Task: estimate the PBEsol result for N2 Si1 Zn1 (No. 156) (uniaxially strained by +1% along [0001], zero transverse strain).
Answer: average distance from each atom to its closest neighbor 1.785 Å, minimum first-shell distance around Si 1.658 Å and d_max from Si to its first coordination shell 1.658 Å

Task: estimate the HSEsol result for YSc2InN4 (I-4m2) (+2.4% biaxial strain in the (110) plane).
Answer: calculated minimum vertical band gap 1.510 eV

Q: What does PET-OMat-S (machine-learned potential) give for ordered Al0.75In0.25 (No. 139) ((001) in-plane biaxial strain of +1%)?
A: The wavenumber of the lowest-lying optical phonon at the Brillouin zone centre (negative if imaginary) is 123.6 1/cm.

Task: estimate the PBEsol result for O9 Sr3 Ti2 Zr1 (No. 123) (+2% equibiaxial strain in (110), other strain components zero).
Answer: E(ε) − E(0) 11.88 meV per atom and mean in-plane normal stress in the tension-positive convention 7.548 GPa

Q: What does PBEsol give for Al1 B1 Sb2 (No. 160)?
A: The wavenumber of the lowest-lying optical phonon at the Brillouin zone centre (negative if imaginary) is 55.14 1/cm.

Q: What does MACE-MPA-0 (machine-learned potential) give for ordered W0.25Mo0.75N (No. 187) (-4.5% uniaxial deformation along [0001])?
A: The E(ε) − E(0) is 49.22 meV per atom and the σ_uniaxial (tensile > 0) is -35.21 GPa.

Task: estimate the r2SCAN result for rock-salt InN (No. 225) ((001) in-plane biaxial strain of +2.4%).
Answer: calculated VBM–CBM gap 0.22 eV
In the lab, unstrained InN (P63mc) shows a band gap of 0.7 eV (300 K, direct).

Task: estimate the PBEsol result for Ga1 Ni2 Sb1 (No. 31) ((001) in-plane biaxial strain of +1.2%).
Answer: calculated VBM–CBM gap 0.00 eV

Task: estimate the optB88-vdW result for a sheet of PtS2.
Answer: valence band maximum below the vacuum level 6.51 eV

Task: estimate the r2SCAN result for As1 Br2 Rb1 Sr2 (No. 187).
Answer: wavenumber of the lowest-lying optical phonon at the Brillouin zone centre (negative if imaginary) 40.31 1/cm

Task: estimate the vdW-DF-C09 result for H8 Li3 N4 Tl1 (No. 82) (remark: doubtful: it includes the strain energy of another functional's geometry).
Answer: ΔE_f -0.49 eV/atom

Q: What does r2SCAN give for cubic Mg2Sn?
A: The calculated VBM–CBM gap is 0.18 eV.
When Mg2Sn (Fm-3m) is measured, the band gap is 0.36 eV (antifluorite, 0 K).